Formula, Symmetry, Case, Functional, Remark, Calculated band gap Eg [eV], measured
Pt2S3Se, Cm, "sheet, 2 layers", r²SCAN+D3(BJ), -, 0.99, -
Na2ZrTeO6, R-3, "(11-20) surface, 8.3 Å film", HSE06, -, 3.68, -
In3Rh2, -, "(0001)-cut slab, t ≈ 11 Å, outermost In atoms replaced with Al", r²SCAN, -, 0.00, -
AlGaS3, Cc, -, DD-RSH-CAM, -, 4.71, -
Mg4CdO5, #82, -, LDA, -, 2.40, -
Cu6Pt7NiCo2, #1, -, HSE06, -, 0.00, -
Hf2Pt2InSb, I-42d, -, mBEEF, -, 1.03, -
(11-20)-oriented PdPt2Ge4 surface, #166, 4.0 Å thick layer, r²SCAN+SOC, -, 0.00, -
CuNiO2, C2/m, "(100) surface, 12.1 Å film", HSE12s, doubtful, 4.19, CuNiO2 (phase not stated): band gap = 2.4 eV (sol-gel film on p-Si)
V, -, "(111)-cut slab, ~8 Å thick", PBEsol, -, 0.00, -
(100)-oriented ZnSiO3 surface, #62, 9.8 Å thick layer, HISS, -, 5.29, -
IrAl6Si2, P-62m, -, mBEEF, -, 0.00, -
RbNaPb2As2, P3m1, "(11-20) surface, 10.7 Å film", PBEsol, -, 0.25, -
La4YIn5, P4/mmm, -, r²SCAN+D3(BJ)+SOC, -, 0.00, -
(010)-oriented Sn4Pd2La3 surface, #12, 4.7 Å thick layer, r²SCAN, -, 0.00, -
TiRhGe, -, "(11-20) film, about 9 Å thick (on the ordered crystal's own axes)", HSE06, -, 0.00, -